formula, space group, case, theory, remark, result
zirconium nickel stannide half-Heusler, -, -1% equibiaxial strain in (001), DFT-LDA, -, strain energy 3.616 meV atom⁻¹; ⟨σ∥⟩ (tension positive) -3.254 GPa
W₂MoO₉, Cmmm, +1.5% [001] uniaxial strain, MACE-MPA-0 (machine-learned potential), -, strain energy 5.249 meV atom⁻¹; applied uniaxial stress (σ > 0 for tension) 7.025 GPa
Ag₅CuSn₂, P2₁/m, "uniaxial [001] strain of +2.4%, laterally clamped", PET-OMat-S (machine-learned potential), -, strain energy 2.706 meV atom⁻¹; applied uniaxial stress (σ > 0 for tension) 1.865 GPa
cubic indium(III) phosphide, F4̄3m, +1.2% equibiaxial strain in (110), DFT (PBE), -, strain energy 2.486 meV atom⁻¹; ⟨σ∥⟩ (tension positive) 1.435 GPa
antimony selenide iodide, Pnma, -0.5% [100] uniaxial strain, r²SCAN+D3(BJ), doubtful: it includes the strain energy of another functional's geometry, strain energy 0.720 meV atom⁻¹
InAlS₃, Cm, -2% [010] uniaxial strain, revPBE+D3(BJ), -, strain energy 2.835 meV atom⁻¹; applied uniaxial stress (σ > 0 for tension) -2.346 GPa
ordered InP₀.₂Sb₀.₈, R3m, -0.75% [0001] uniaxial strain, PET-OMAD-S (machine-learned potential), -, strain energy 0.444 meV atom⁻¹; applied uniaxial stress (σ > 0 for tension) -0.559 GPa
LuAuGe, P6₃mc, "uniaxial [0001] strain of +1%, laterally clamped", DFT (PBE), -, strain energy 0.732 meV atom⁻¹; applied uniaxial stress (σ > 0 for tension) 1.264 GPa